Simulation summary

With r2SCAN molecular dynamics, we obtain for the recoil ejection of W from the surface of initially bare W(110), then modified (added O: 3.5 per nm²) (kick along the outward normal to the W atom, which has 10 W-W and 1 W-O bonds to the surface and lies 1.15 Å below the highest atom, 0.85 nm² cell at 0 K, one trajectory after a recoil of 12.17 eV) a restoring force on W at 155.31 fs of 1.69 eV/Å, a restoring force on W at 209.31 fs of 0.54 eV/Å and a restoring force on W at 275.31 fs of 0.27 eV/Å.